Computed values

LaRh<sub>2</sub>Cu<sub>3</sub> (P6/mmm) by r2SCAN → bulk resistivity times mean free path along the axis where the product is largest 18.0 ×10⁻¹⁶ Ω m²
AgIrS<sub>2</sub> (P6<sub>3</sub>/mmc) by r2SCAN → nearest-neighbour bond length d(Ir–S) 2.37 Å, nearest-neighbour bond length d(Ag–S) 2.38 Å
LiCeBr<sub>5</sub> (C2/c) by r2SCAN+rVV10 → hole mass 6° off [101] 2.5 m_0, hole mass 6° off [10−1] 5.2 m_0, hole eff. mass (b direction) 8.4 m_0
MgAg<sub>4</sub>Au<sub>5</sub> (P4/mmm) by r2SCAN → ⟨ε<sub>2</sub>^inter⟩ (800–2500 nm) 24
LaMg<sub>6</sub>Ag (R-3m) by r2SCAN → formation energy -0.07 eV/atom
Ti3BiTe (P21/m) by r2SCAN → plasma frequency ω<sub>p</sub> 1.38 eV, square root of the mean-square Fermi velocity 1.70 ×10⁵ m/s, ρλ 47.2 ×10⁻¹⁶ Ω m², lowest free-carrier plasma energy 1.11 eV, plasma frequency along the direction where it is highest 1.55 eV, product of bulk resistivity and mean free path (ρ<sub>0λ</sub>) along the optimal axis 36.6 ×10⁻¹⁶ Ω m²
LaIrPO (P4/nmm) by r2SCAN → bulk resistivity times mean free path along the axis where the product is largest 450 ×10⁻¹⁶ Ω m²
La<sub>2</sub>Fe<sub>3</sub> (P-3m1) by r2SCAN+rVV10 → density of states at the Fermi energy 0.93 per eV per atom
VW2 (I4/mmm) by r2SCAN → interband imaginary permittivity ε″ at 3 eV 23, interband imaginary permittivity ε″ at 5 eV 22
PtZnIn (P-62m) by r2SCAN → zz component of the Zn electric-field-gradient tensor in its principal axis system -3.20 ×10²¹ V/m², η<sub>Q</sub>(Zn) 0.19, absolute value of eQV_zz/h at the zinc nucleus 9.44 MHz, highest pure quadrupole resonance frequency of zinc 2.81 MHz, zz component of the In electric-field-gradient tensor in its principal axis system 1.23 ×10²¹ V/m², η<sub>Q</sub>(In) 0.89
Mg<sub>2</sub>Pd<sub>6</sub>Pt (P4<sub>2</sub>/mnm) by r2SCAN → nearest-neighbour bond length d(Mg–Pd) 2.73 Å, nearest-neighbour bond length d(Pd–Pt) 2.75 Å
Cu<sub>6</sub>Zn<sub>3</sub>Ga (P2<sub>1</sub>/m) by r2SCAN → C11 210 GPa, C12 125 GPa, C13 79.4 GPa, C22 175 GPa, C23 116 GPa, C33 222 GPa
Au7GaGe2 (Cmmm) by r2SCAN → calculated band gap with SOC 0.00 eV
Ba2Y3Si2O8F5 (Pba2) by r2SCAN shifted to the HSE06 gap → n<sub>a</sub>(589 nm) 1.68, real part of the refractive index for E ∥ b at 589 nm 1.71, index of refraction along c at a wavelength of 589 nm 1.68
BaInBrCl<sub>2</sub> (P2<sub>1</sub>/m) by r2SCAN+rVV10 → ΔE(VB1–VB2) 0.00 eV
CaSc<sub>2</sub>Ag<sub>3</sub> (P4/mmm) by r2SCAN → real part of the dielectric function at 633 nm -3.2, ε″(633 nm) 6.9
Sc<sub>2</sub>TaRu<sub>3</sub> (Cmmm) by r2SCAN → atomic volume 16.1 Å³/atom
FeNi<sub>12</sub>As<sub>3</sub> (P4/mmm) by r2SCAN → density of states at the Fermi energy 0.82 per eV per atom
MgMnCo (P4mm) by r2SCAN → formation energy -0.01 eV/atom
Pt<sub>3</sub>Sn<sub>2</sub> (Cmcm) by r2SCAN → density of states at the Fermi energy 0.35 per eV per atom
Eu<sub>11</sub>Zn<sub>6</sub>Sb<sub>12</sub> (C2/m), 151Eu Mössbauer parameters by r2SCAN+rVV10 → ⟨δ⟩ relative to EuF<sub>3</sub> -10.4 mm/s
Mn<sub>5</sub>Rh<sub>3</sub> (Cmmm) by r2SCAN → density of states at the Fermi energy 0.39 per eV per atom
C<sub>4</sub>H<sub>6</sub>N<sub>7</sub>NaO<sub>2</sub> (P2<sub>1</sub>/c) by r2SCAN + SOC → spin-orbit-induced spin splitting in the valence band 0.00 meV, valence-band spin-splitting coefficient α 0.00 eV Å, energy separation of the spin-split conduction bands 0.00 meV, k-linear conduction-band spin-splitting coefficient 0.00 eV Å
BiZnInS<sub>4</sub> (Imma) by r2SCAN → formation energy -0.64 eV/atom